compound & space group & case & method & remark & result \\
\hline
hexagonal tungsten trioxide & P6$_3$/mcm & holes in the valence band & r2SCAN + SOC & - & thermopower at 900 K for a doping level of 1e+18 cm⁻³ 807 uV/K; thermopower at 900 K for a doping level of 1e+19 cm⁻³ 613 uV/K; thermopower at 900 K for a doping level of 1e+20 cm⁻³ 414 uV/K; thermopower at 900 K for a doping level of 1e+21 cm⁻³ 214 uV/K \\
Fe2Al3Si3 & P21/c & - & DFT-r2SCAN & without LO-TO splitting & highest Γ-point phonon frequency 506 cm-1 \\
In$_2$SiO$_5$ & Pnnm & - & DFT-HSE06 & - & ε$_{inf}$ 3.01; index of refraction (n) 1.74; birefringence Δn 0.037; reflectance in the transparent region below the gap 0.072; electronic polarizability α$_e$ 11.0 Å³ per formula unit \\
NiSO4 & Cmcm & - & r2SCAN+U & - & percent expansion of the a axis for 1% volume expansion 0.09; percentage b-axis strain at 1% volumetric strain 0.38; per cent change in c-axis length for a unit-cell volume change of 1 per cent 0.53 \\
defect chalcopyrite zinc aluminum selenide & - & - & DFT-r2SCAN & - & specific heat c$_v$ at 298 K 0.365 J/(g K) \\
Y3Au3Sb4 & I-43d & at 600 K & DFT-r2SCAN & - & third- to second-order force ratio F$_3$/F$_2$ in percent at classical thermal displacements 28; percent of heat-carrying phonon scattering due to four-phonon processes 10; wave-like tunneling share of κ$_L$ in percent 21 \\
barium triflate & C2/c & - & r2SCAN and r2SCAN+rVV10 & - & ε$_{inf}$ 2.24; ε$_{ionic}$ 2.06; index of refraction (n) 1.50; birefringence Δn 0.030; reflectance in the transparent region below the gap 0.040; electronic polarizability α$_e$ 16.2 Å³ per formula unit \\
potassium niobium sulfide KNbS$_2$ & P6$_3$/mmc & at 600 K & DFT-r2SCAN & - & v$_{median}$ of heat carriers along the axis of smallest κ 1.9 km s⁻¹; median phonon scattering time for heat-carrying modes in the direction of poorest heat conduction 6.7 ps \\
intermetallic RhHg$_2$ & P4/mmm & - & DFT-r2SCAN & - & average on-site force constant of Rh 148 N/m; average on-site force constant of Hg 107 N/m \\
BaAu$_2$GeSe$_2$S$_2$ & C2 & at 300 K & r2SCAN+rVV10 & - & third- to second-order force ratio F$_3$/F$_2$ in percent at classical thermal displacements 21; percent of heat-carrying phonon scattering due to four-phonon processes 13; wave-like tunneling share of κ$_L$ in percent 5 \\
silver gold fluoride AgAuF$_6$ & P312 & - & DFT-r2SCAN & - & F$_{vib}$(50 K) 46 meV per atom; F$_{vib}$(100 K) 42 meV per atom; F$_{vib}$(200 K) 25 meV per atom; F$_{vib}$(298 K) -1 meV per atom; F$_{vib}$(600 K) -121 meV per atom; F$_{vib}$(1000 K) -337 meV per atom \\
half-Heusler HoPdBi & - & holes in the valence band & DFT-HSE06 & - & thermopower at 300 K for a doping level of 1e+18 cm⁻³ 376 uV/K; thermopower at 300 K for a doping level of 1e+19 cm⁻³ 204 uV/K; thermopower at 300 K for a doping level of 1e+20 cm⁻³ 65 uV/K \\
GeAsP & C2 & at 600 K & r2SCAN+rVV10 & - & median mean free path of heat-carrying phonons 110 nm; median velocity of the phonons responsible for heat conduction 2.8 km s⁻¹; median lifetime of heat-carrying phonons 37 ps \\
copper zirconium tungsten sulfide Cu$_6$ZrWS$_8$ & F$\bar{4}$3m & - & DFT-r2SCAN & - & Cu phonon band center 126 cm-1; Zr phonon band center 228 cm-1; W phonon band center 169 cm-1; S phonon band center 266 cm-1 \\
MgHgSn2As4 & I-4 & holes & r2SCAN + SOC & The undoped crystal's own electrons and holes change the coefficient by 10 μV/K or more up to 10¹⁸ per cm³ at 300 K, up to 10¹⁹ at 600 K and up to 10²⁰ at 900 K, and the second set's often at heavier doping and lower temperature too. Those values, of which some even have their sign reversed, hang on the gap, and on giving electrons and holes the same relaxation time. r2SCAN usually makes a gap too narrow. HSE06 gives these bands a gap of 0.41 eV & maximum PF/τ at 300 K with a Seebeck coefficient of at least 100 μV/K in magnitude 7.0 ×10¹⁰ W/(m K² s); maximum PF/τ at 600 K with a Seebeck coefficient of at least 100 μV/K in magnitude 30 ×10¹⁰ W/(m K² s) \\
Gd$_2$OSe$_2$ & Pnma & - & r2SCAN and PBEsol & - & ε$_{inf}$ 7.75; ε$_{ionic}$ 11.4; index of refraction (n) 2.78; birefringence Δn 0.223; reflectance in the transparent region below the gap 0.222; electronic polarizability α$_e$ 18.8 Å³ per formula unit \\
hexagonal barium iodide & - & holes in the valence band & r2SCAN + SOC & - & thermopower at 900 K for a doping level of 1e+18 cm⁻³ 731 uV/K; thermopower at 900 K for a doping level of 1e+19 cm⁻³ 532 uV/K; thermopower at 900 K for a doping level of 1e+20 cm⁻³ 335 uV/K; thermopower at 900 K for a doping level of 1e+21 cm⁻³ 142 uV/K \\
CdIn$_4$P$_4$Se & R3m & holes in the valence band & HSE06 + SOC & - & thermopower at 600 K for a doping level of 1e+18 cm⁻³ 574 uV/K; thermopower at 600 K for a doping level of 1e+19 cm⁻³ 379 uV/K; thermopower at 600 K for a doping level of 1e+20 cm⁻³ 202 uV/K; thermopower at 600 K for a doping level of 1e+21 cm⁻³ 74 uV/K \\
Ga3BN4 & Cm & holes & HSE06 + SOC & - & thermopower at 600 K for a doping level of 1e+18 cm⁻³ 596 uV/K; thermopower at 600 K for a doping level of 1e+19 cm⁻³ 399 uV/K; thermopower at 600 K for a doping level of 1e+20 cm⁻³ 214 uV/K; thermopower at 600 K for a doping level of 1e+21 cm⁻³ 106 uV/K \\
yttrium tantalum oxide Y$_3$TaO$_7$ & Cmcm & - & DFT-r2SCAN & has imaginary modes & ε$_{inf}$ 4.25; index of refraction (n) 2.06; birefringence Δn 0.044; reflectance in the transparent region below the gap 0.120; electronic polarizability α$_e$ 18.0 Å³ per formula unit; maximum polar LO phonon wavenumber 745 cm-1 \\
zinc manganese chromium sulfide ZnMnCr$_4$S$_8$ & F$\bar{4}$3m & at 600 K & DFT-r2SCAN & - & frequency below which phonons contribute 50% of κ$_L$ in 100 nm grains 76 cm-1; frequency below which phonons contribute 90% of κ$_L$ in 100 nm grains 185 cm-1 \\
In$_2$Se$_2$S & I4$_1$md & - & DFT-r2SCAN & - & ordinary index of refraction n$_o$ (E ⊥ c) 2.235; n$_c$ 2.188 \\
thallium silver iodide TlAgI$_2$ & I4/mcm & holes in the valence band & HSE06 + SOC & - & maximum PF/τ at 300 K 6.8 ×10¹⁰ W/(m K² s); maximum PF/τ at 600 K 16 ×10¹⁰ W/(m K² s); maximum PF/τ at 900 K 25 ×10¹⁰ W/(m K² s) \\
calcium indium vanadium oxide Ca$_2$InVO$_6$ & P2$_1$/c & at 300 K & DFT-r2SCAN & - & frequency below which phonons contribute 50% of κ$_L$ 69 cm-1; frequency below which phonons contribute 90% of κ$_L$ 218 cm-1 \\